First-principles data

ωB97M-V//r2SCAN+rVV10 run on NH3 adsorbed on α-cristobalite SiO2(101) with 4.9 single silanols per nm², coverage 0.61 per nm², intact (remark: the same calculation in r2SCAN+rVV10 missed its lab check) finished: energy of adsorption, negative when adsorption is favorable = -0.63 eV
RPBE//rev-vdW-DF2 run on *CH2C → *CHC + *H on C54-TiSi2(111) (Si-terminated) (remark: not checked against measurements) finished: reaction energy with each species adsorbed separately = 0.53 eV
r2SCAN on HSE06 geometries run on 4H-SiC, Zn replacing Si, 4H polytype, charge 0, spin 1, on the hexagonal site of Si, about Cs symmetry, nucleus: C with 4 Si at 1.89 to 1.90 Å, 5.43 Å from the atom with the most spin, mean of 2 alike (remark: in a test radical the isotropic part was over 25% off the all-electron value) finished: isotropic HFCC for ¹³C = 7.81 MHz, ¹³C anisotropic hyperfine parameter b (A∥ = a + 2b) = 4.33 MHz
LAK + Landauer transport run on Ta substituting for Al at the Σ5 (310)[001] symmetric tilt grain boundary in CsCl-type NiAl, 1.29 solute atoms per nm² (remark: the same calculation in r2SCAN missed its lab check on pure metals' clean boundaries; may not be converged) finished: impurity-induced excess boundary resistance (resistance × area) = 0.231 fΩ m², resistance–area product (RA) = 0.826 fΩ m², 1 − T̄ (T̄ = mean electron transmission probability) = 45.2 %, G/A (Landauer) = 0.5468 ×10¹⁵ S/m²
rev-vdW-DF2 run on clean anatase TiO2(101) surface, ordered monolayer of the alcohol C4H10O (R-OH → RO* + H*, R = butyl, H* on a surface anion), 2.58 molecules per nm², 1 per cell (remark: this kind of calculation missed its lab check; such tilts were far too large; protons moved, so the layer isn't quite the equation's product) finished: tilt angle of the tails relative to the surface normal = 86 degrees
rev-vdW-DF2 run on Ir(EtCp)(cod) adsorbed on Ir(111) precovered with 0.6 (EtCp) per nm², 1.61 nm² cell, cod: 1,5-cyclooctadiene (remark: this method missed its lab check on clean surfaces; it binds differently on the clean surface) finished: weakening of adsorption relative to the clean surface (positive if weaker) = 0.09 eV
DFT-r2SCAN run on w-AlN, C at an interstitial site, net spin 1 μB at charge -1 and 0 μB at charge -2, in a metastable form at charge -2 (remark: such values missed their lab check) finished: reorganization energy in charge state -1, from the optimized geometry of charge state -2 = 0.96 eV, HR factor, q = -1, starting at the q = -2 geometry = 26, effective vibrational energy ħΩ of the charge -1 state along the -1/-2 configuration coordinate = 32 meV, reorganization energy in charge state -2, from the optimized geometry of charge state -1 = 1.04 eV, HR factor, q = -2, starting at the q = -1 geometry = 17, effective vibrational energy ħΩ of the charge -2 state along the -1/-2 configuration coordinate = 57 meV
r2SCAN on HSE06 geometries run on zircon-type HfSiO4, vacancy-vacancy pair (Va_{O}–Va_{O}), charge +1, spin 1/2, about C2v symmetry, nucleus: O with 1 Si at 1.66 Å and 2 Hf at 2.13 to 2.28 Å, 1.66 Å from the atom with the most spin, mean of 2 alike (remark: in a test radical the isotropic part was over 25% off the all-electron value) finished: isotropic hyperfine parameter a for ¹⁷O = -6.12 MHz, axial component of the ¹⁷O hyperfine tensor, (A∥ − A_iso)/2 = -5.35 MHz
DLPNO-CCSD(T)/CBS//B3LYP-D4 plus ωB97M-V/SMD solvation run on transformation of CH3C(O)OOH plus GeH2(GeH3)2 into CH3COOH plus GeH(OH)(GeH3)2 under aqueous conditions, undissociated molecules at 1 mol/L in pure water, no explicit solvent (remark: checked against only a few measurements) finished: change in Gibbs energy on reaction at 25 °C = -361.4 kJ mol⁻¹
DFT-r2SCAN run on a-InGaZnO4 (cooling rate 270 K/ps), O atom (bonded to 2 In, 1 Ga and 1 Zn; 3.47 Å from the defect) at an O vacancy holding one H (charge +1; as H on metal; the missing O was bonded to 2 In and 2 Ga; nearest metals Ga at 1.9 Å, In at 2.2 Å, Ga at 2.6 Å, In at 2.8 Å and In at 3.5 Å) (remark: not checked against measurements; a learned potential made the glass; without the cell's charged background, about 0.2 eV higher per unit of positive charge; with the core hole its sign may differ) finished: initial-state O 1s core-level shift (CLS) from the mean O binding energy in the defect-free film = 0.46 eV, initial-state O 1s core-level shift (CLS) from the same atom's binding energy in the pristine structure = -0.11 eV
DFT-HSE06 run on F_O in amorphous In-Ga-Zn-O (In:Ga:Zn = 1:4:1), at an O site originally bonded to Ga at 1.83 Å, Ga at 1.87 Å, In at 2.25 Å (remark: a learned potential made the glass; not checked against measurements; one site in one model) finished: reaction energy ΔE for V_O (charge 0) + ½F2 → filled site (charge +1) with EF at the conduction band minimum (negative if favourable) = -4.24 eV, reaction energy ΔE for V_O (charge +2) + ½F2 → filled site (charge +1) with EF at the conduction band minimum (negative if favourable) = -5.09 eV
PBEsol on rescaled r2SCAN geometries run on tetragonal MoSi2 (space group I4/mmm), substrate-free layer, 0.68 nm thick, parallel to the (110) plane, 3 atomic layers, with 5.6 O atoms/nm² adsorbed in an ordered layer on the top face (remark: not checked against measurements) finished: oxygen adsorption energy ΔE_ads per adatom (referenced to ½ O2, negative if favorable, without zero-point correction) = -3.25 eV
rev-vdW-DF2 run on reaction TaI5(g) + 7/3 [AlI3]2(g) + 7 H2(g) → Al3Ta(s) + 5/3 AlI3(g) + 14 HI(g) (remark: this method missed its lab check, putting depositions too far uphill) finished: ΔE_elec of reaction = 12.60 eV, ΔrG at 200 °C, pi = 1 bar for every gas = 8.23 eV, ΔrG at 300 °C, pi = 1 bar for every gas = 7.43 eV, ΔrG at 400 °C, pi = 1 bar for every gas = 6.64 eV
optB88-vdW//rev-vdW-DF2 run on CpAl(CH3CH(CH2)CH3)2 on Al/Sc-terminated Al3Sc(111) (remark: the same calculation in rev-vdW-DF2 missed its lab check on binding energies) finished: Gibbs free energy change on adsorption (harmonic) at 200 °C and 10 Pa = -0.18 eV, Gibbs free energy change on adsorption (harmonic) at 300 °C and 10 Pa = 0.14 eV, Gibbs free energy change on adsorption (harmonic) at 400 °C and 10 Pa = 0.45 eV
PBE0-D3(BJ)//ωB97X-D3(BJ) run on the gas-phase ion-pair formation e⁻ + (SiF3)2O → SiF3OSiF2⁺ (rearranged) + F⁻ + e⁻, parent molecule: hexafluorodisiloxane (remark: not checked against measurements) finished: 0 K thermochemical threshold energy = 11.96 eV
r2SCAN on HSE06 geometries run on diamond cubic Si (space group Fd-3m), Au on Si's site next to interstitial H, charge +1, spin 1/2, about C1 symmetry, nucleus: Si with 4 Si at 2.34 to 2.36 Å, 6.05 Å from the atom with the most spin finished: Voronoi atomic spin population ρ = 0.036 electrons
LAK on r2SCAN geometries run on non-crystalline In–Ga–Zn oxide with [In]:[Ga]:[Zn] = 10:1:1, In atom (with a share of the trapped electrons; neighbours O at 2.05, 2.15 and 2.28 Å; nearest metal In at 2.88 Å; 1.3 Å from the defect) at an O vacancy (charge 0; the missing O was bonded to 3 In; nearest metals In at 1.3 Å, In at 1.9 Å, In at 2.5 Å, In at 3.6 Å and In at 3.6 Å) (remark: such values missed their lab check, which had only other elements; a learned potential made the glass; includes a lasting rearrangement of the glass) finished: ¹¹⁵In quadrupolar coupling constant C_Q = 308 MHz, asymmetry parameter of the nuclear quadrupole interaction = 0.35
ωB97X-D3(BJ) run on gaseous CHF2CF2CHF2⁻, doublet, in loosely held pieces, anion of: 1,1,2,2,3,3-hexafluoropropane (remark: the ion is at best metastable) finished: lowest Hirshfeld partial charge on any F atom = -0.61 e, max. Hirshfeld charge on one F atom = -0.10 e, minimum stockholder (Hirshfeld) spin population at an individual F atom = 0.01, maximum Hirshfeld spin population on a single F atom = 0.12
rev-vdW-DF2 run on adlayer of acac on Ni-terminated δ-Ni2Si(100) (axes b < a < c), 1.57 nm² cell, acac: acetylacetonate (remark: not checked against measurements) finished: coverage-dependent average formation energy per adsorbate, θ = 0.6 nm⁻², relative to CH4, H2O and H2 in the gas phase = 4.03 eV, coverage-dependent average formation energy per adsorbate, θ = 1.3 nm⁻², relative to CH4, H2O and H2 in the gas phase = 4.02 eV, coverage-dependent average formation energy per adsorbate, θ = 1.9 nm⁻², relative to CH4, H2O and H2 in the gas phase = 4.00 eV, coverage-dependent average formation energy per adsorbate, θ = 3.2 nm⁻², relative to CH4, H2O and H2 in the gas phase = 4.33 eV, coverage-dependent average formation energy per adsorbate, θ = 3.8 nm⁻², relative to CH4, H2O and H2 in the gas phase = 4.46 eV, coverage-dependent average formation energy per adsorbate, θ = 4.5 nm⁻², relative to CH4, H2O and H2 in the gas phase = 4.81 eV
B2GP-PLYP-D3(BJ)//ωB97X-D3(BJ) run on the gas-phase ion-pair formation e⁻ + GeMe3(CH2Ph) → GeMe2(CH2Ph)⁺ + CH3⁻ + e⁻ (remark: not checked against measurements) finished: 0 K thermochemical threshold energy = 9.36 eV
RPBE ΔSCF on r2SCAN+rVV10 geometries run on clean (110) surface of RuAl, surface Ru atom (bonded to H, 6 Al and 4 Ru; level with the adsorbate-free surface's top heavy atom) beside reacted (benzene)(1,3-cyclohexadiene)ruthenium (split into C12H13Ru (on Al and Ru) and H (on Ru)), coverage 1.00 per nm² (remark: its lab check passed, but had no case like this; its calibration, in a metal, may not carry over; other products may be lower) finished: Fermi-referenced Ru 3d5/2 XPS binding energy calibrated to a single measured peak = 278.65 eV
r2SCAN+rVV10 run on polar Pca2₁ Hf0.5Zr0.5O2 containing La on 6.25% of cation sites together with compensating O-site vacancies on 1.56% of O sites, clamped to the polar phase's (001) plane at -2% biaxial strain, in its own lowest orientation, one quasi-random Hf15Zr15La2O63 cell finished: average volume per cation = 34.06 Å3, average in-plane stress (positive = tensile, negative = compressive) = -1.0 GPa
HSE06 on r2SCAN+rVV10 geometries run on tetragonal (P42/nmc) Hf0.5Zr0.5O2 with Mg on 6.25% of the cation sites and compensating vacancies on 3.12% of the O sites, clamped to the polar phase's (001) plane at -2% biaxial strain, in its own lowest orientation, one quasi-random Hf15Zr15Mg2O62 cell (remark: not checked against measurements; the tetragonal cell is distorted, and is tetragonal only on average) finished: theoretical VBM–CBM gap (counting any defect levels) = 5.7 eV
binary-encounter-Bethe (BEB) theory on Hartree-Fock orbitals with an ωB97M-V threshold run on gaseous AsCl2Br, name: bromodichloroarsine (remark: not checked against measurements) finished: total cross section for ionization by electron impact at 100 eV = 12.5 Å², total cross section for ionization by electron impact at 200 eV = 9.49 Å², total cross section for ionization by electron impact at 500 eV = 5.37 Å², total cross section for ionization by electron impact at 1000 eV = 3.20 Å²
DFT-r2SCAN run on non-crystalline In–Ga–Zn oxide with [In]:[Ga]:[Zn] = 5:1:3, Zn atom (bonded to 3 O at 1.84 to 1.95 Å), defect-free, quenched sample 1 (remark: such values missed their lab check; a learned potential made the glass) finished: ⁶⁷Zn quadrupolar coupling constant C_Q = 54.2 MHz, asymmetry parameter of the nuclear quadrupole interaction = 0.35
transition-state theory on optB88-vdW//r2SCAN+rVV10 run on bare W(110), isopropoxodimethylaluminium adsorbed on a full inhibitor layer of acetic acid (bound by AcOH → C2H3O2* + ½ H2; 7.4 per nm²), less one molecule per cell,, 1.48 nm² cell (remark: not checked against measurements; a better pose may have been missed; the adsorbed precursor has a lower state, perhaps behind a barrier; with estimated vibrations) finished: log10 of the molecular desorption rate constant in s⁻¹ at 150 °C = 12.1
r2SCAN+rVV10 run on amorphous TiSi2O6, one H2 molecule, at one cell's lowest site, centred 3.09 Å from the nearest atom of the undisturbed glass, closest contact H to O 2.90 Å, at rest (remark: a learned potential made the glass) finished: atoms-in-molecules (AIM) net molecular charge = 0.00 e, internuclear distance of the molecule's bond = 0.747 Å, largest shift in position of a host atom = 0.02 Å, energy cost of deforming the glass = 0.00 eV
DFT-r2SCAN run on O_N in the TiN(001)/a-ZrO2/TiN(001) stack, 4.2 Å inside the electrode from interface 1, at a site bonded to 6 Ti, 8.6×10¹³ per cm² (remark: one site in one model; the oxide holds a little charge at the Fermi level; only its sign was checked against measurements) finished: change in the barrier to electrons at the gate electrode (positive when the effective work function goes up) = -0.02 eV
r2SCAN-D4//ωB97X-D3(BJ) run on dissociative electron capture by gaseous WF4Cl2 to give WF3Cl2⁻ and atomic fluorine (remark: not checked against measurements) finished: 0 K thermochemical threshold energy = 2.11 eV
HISS run on interstitial O in amorphous In-Ga-Zn oxide (In:Ga:Zn = 3:1:1), at a site where it rests at charge 0 as a peroxide ion, with O bonded to In at 2.16 Å, In at 2.26 Å, In at 2.42 Å, and O bonded to In at 2.23 Å, In at 2.30 Å, In at 2.35 Å, Fermi level at the conduction band minimum, against ½O2 (remark: a learned potential made the glass; not checked against measurements, and a related check on crystals missed; one site in one model) finished: defect formation energy E^f[X^q] for q = 0 = 0.58 eV, defect formation energy E^f[X^q] for q = -2 = -1.09 eV
PBEsol ΔSCF on r2SCAN+rVV10 geometries run on hydroxylated (0001) slab of wurtzite ZnO (bridging OH: 5.6 nm⁻²), surface O atom (bonded to 2 Zn, and to In of the adsorbate; 0.2 Å above the adsorbate-free surface's top heavy atom) beside the adsorbed product of the step O-InMe2* + H2O → O-InMe(OH)* + CH4 (earlier: InMe3 binds at O-H and loses Me as CH4), coverage 0.92 per nm² (remark: its lab check passed, but had no case like this; the slab has an unscreened polarization field; the slab's own field lowers the top's lines by roughly 0.2 eV against the substrate's; the product may have lower forms) finished: O 1s XPS binding energy referred to the vacuum level of the surface before adsorption and calibrated to a single measured peak = 532.64 eV, oxygen 1s core-electron binding energy shift (ΔCEBE) from the same level in the substrate = -0.89 eV
r2SCAN+rVV10 run on anatase-phase TiO2 in which 1 Be and 2 Ta replace Ti atoms in a cell of 8 formula units, lowest arrangement found, stress-free, space group P1 (remark: not checked against measurements) finished: average Ta–ligand bond length = 1.966 Å, minimum bond length around Ta = 1.860 Å, effective co-ordination number of tantalum = 5.8, largest tantalum shift from the ideal position = 0.12 Å, average Ti–ligand bond length = 1.946 Å, minimum bond length around Ti = 1.839 Å